[detailed balance with unit sticking on optB88-vdW//rev-vdW-DF2] AlBr(ads) on Mo(110) (remark: the same calculation in rev-vdW-DF2 missed its lab check on binding energies; some starts fell apart, so it may be short-lived): log10 of the rate constant for desorption in s⁻¹ at 200 °C = -12.1, log10 of the rate constant for desorption in s⁻¹ at 300 °C = -7.2, log10 of the rate constant for desorption in s⁻¹ at 400 °C = -3.9
[detailed balance with unit sticking on rev-vdW-DF2] Ru(CH2CHCHCH2)(PhEt) adsorbed on Ru(10-15), PhEt: ethylbenzene (remark: this method missed its lab check on binding energies): log10 of the rate constant for desorption in s⁻¹ at 200 °C = -31.3, log10 of the rate constant for desorption in s⁻¹ at 300 °C = -22.8, log10 of the rate constant for desorption in s⁻¹ at 400 °C = -16.9
[detailed balance with unit sticking on r2SCAN+rVV10//rev-vdW-DF2] SiH3N(CH3)2 adsorbed on Si-terminated tetragonal MoSi2(112) (remark: the same calculation in rev-vdW-DF2 missed its lab check on binding energies): log10 of the rate constant for desorption in s⁻¹ at 200 °C = 4.2, log10 of the rate constant for desorption in s⁻¹ at 300 °C = 6.6, log10 of the rate constant for desorption in s⁻¹ at 400 °C = 8.2